Simulation summary

| compound | symmetry | experimental value | theory | remark | net magnetization [μB/atom] |
|---|---|---|---|---|---|
| Mg2NiTi5N8 | C2/m | - | DFT-r2SCAN | - | 0.00 |
| NiMgH3 | Pm-3m | - | DFT-r2SCAN | - | 0.00 |
| Rh3V2O10 | P42/mnm | - | r2SCAN+rVV10 | the magnetic order is undecided | 0.07 |
| IrHfAg2O5 | P1 | - | DFT-r2SCAN | the magnetic order is undecided | 0.05 |
| FeZrO4 | Pc | - | r2SCAN+U | - | 0.00 |
| Zn3TeSe2 | P3m1 | - | r2SCAN+rVV10 | - | 0.00 |
| W3SiN5 | P-62m | - | DFT-r2SCAN | - | 0.00 |
| TaInO2 | P21/m | - | DFT-r2SCAN | - | 0.00 |
| copper(II) thiocyanate (Cu(SCN)2) | P-1 | - | r2SCAN+rVV10 | - | 0.00 |
| AlSi2Bi | P1 | - | r2SCAN+rVV10 | - | 0.00 |
| MoHfO5 | Pbcm | - | r2SCAN+rVV10 | - | 0.00 |
| GeTc2O6 | P42/mnm | - | DFT-HSE06 | - | 0.00 |
| TiAlScO5 | Pbca | - | DFT-r2SCAN | - | 0.00 |
| RuMn3TiP4 | Pmc21 | - | r2SCAN+rVV10 | the magnetic order is undecided | 0.00 |
| bismuth indate (BiInO3) | Cmc21 | - | DFT-r2SCAN | - | 0.00 |
| MgSb2S4 | Pbam | - | r2SCAN+rVV10 | - | 0.00 |
| VFeO3 | Pna21 | VFeO3 (phase not stated): saturation moment per atom 0.03 μB (4.2 K, at 11 kG, weak net moment, vibrating coil magnetometer) | DFT-r2SCAN | - | 0.00 |
| FeTl3I5 | Ibam | - | r2SCAN+U+rVV10 | - | 0.00 |
| AgGaTe2 | I-42d | - | DFT-r2SCAN | - | 0.00 |
| MnSnVO6 | P312 | - | r2SCAN+U+rVV10 | - | 0.44 |
| MoBa2N2 | R-3 | - | r2SCAN+rVV10 | - | 0.00 |
| CaCu3TiTc3O12 | R-3 | - | r2SCAN+U | the magnetic order is undecided | 0.00 |
| Ca5GeP2 | Pnma | - | DFT-r2SCAN | - | 0.00 |
| K2P | R-3m | - | r2SCAN+rVV10 | - | 0.00 |
| Mg2NbN3 | P42/mnm | - | DFT-r2SCAN | - | 0.00 |
| MoVTi2Te5 | C2/m | - | r2SCAN+rVV10 | - | 0.00 |
| Cr2SiOSe4 | C2/m | - | r2SCAN+rVV10 | the magnetic order is undecided | 0.75 |
| BiRu2O5 | Pnn2 | - | r2SCAN+rVV10 | - | 0.00 |
| ZrFeF7 | Cmc21 | - | r2SCAN+U+rVV10 | - | 0.00 |
| Sn5GaSr | P3m1 | - | DFT-r2SCAN | - | 0.00 |
| In3B4 | P-3m1 | - | DFT-PBEsol | - | 0.00 |
| MoZrAlS5 | R3m | - | r2SCAN+rVV10 | the magnetic order is undecided | 0.03 |